Computed values

At the DFT (PBEsol) level, Zn6 cluster on H-terminated Si(111) (one H per top Si atom) (unreacted adsorbed state) (remark: the same calculation in r2SCAN+rVV10 missed its lab check; a larger cell may hold a lower, longer shape; rests on an intact structure that is metastable against reacting with the surface) shows an energy of the heaped or upright form less the flat-lying form of -0.08 eV.

At the DFT (PBEsol) level, a supported Ta_4 cluster on bare TiN(111), Ti-terminated (unreacted adsorbed state) (remark: the same calculation in r2SCAN+rVV10 missed its lab check; includes a change of the slab's own moment; the slab's magnetism may be an artefact) shows an energy of the heaped or upright form less the flat-lying form of 1.77 eV.